DFT results

Task: estimate the HSE03 result for a Co dopant on a Ga site (Co_Ga) (site 1 of 2) in ordered In0.5GaAl0.5O3 (Cm) (1/6 substitution) (remark: doubtful).
Answer: calculated largest energy gap near the Fermi level 2.893 eV

Q: What does DFT-HSE06 give for a neutral Se monovacancy (V_Se) in a sheet of ordered AlSe0.5S0.5 (36-atom supercell)?
A: The calculated largest energy gap near the Fermi level is 2.066 eV and the calculated energy gap between occupied and unoccupied states is 2.066 eV.